DFT results

Y3Ag3Ga8 (space group Immm); PBEsol; formation energy -0.52 eV/atom
Zr8C2N (space group C2/m); r2SCAN; formation energy -0.69 eV/atom
beryllium diphosphide (space group C2/c); r2SCAN+rVV10; formation energy -0.40 eV/atom
MoZn5 (space group Immm); r2SCAN; formation energy 0.00 eV/atom
NbFeBe (space group Imma); r2SCAN; formation energy -0.12 eV/atom
Y5SbTe4 (space group I4/m); r2SCAN+rVV10; formation energy -1.54 eV/atom
La2MoO5 (space group P4/m); r2SCAN+U; formation energy -3.16 eV/atom
Cu4CdZnSn2S8 (space group P-42m); r2SCAN+rVV10; formation energy -0.54 eV/atom
Ta4BeAl (space group P4/mcc); r2SCAN+rVV10; formation energy -0.23 eV/atom
Y4InSe6 (space group Cmcm); r2SCAN+rVV10; formation energy -1.88 eV/atom
Sc6FeSb2 (space group P-62m); r2SCAN; formation energy -0.61 eV/atom
Cu2MnTe3 (space group Pmmn); r2SCAN; formation energy -0.23 eV/atom